Simulation summary

[r²SCAN+rVV10] C2HN7O6 [P2_1/c]: density = 2.00 g/cm³, energy above competing phases = 709 meV/atom, cohesive energy = 4.24 eV/atom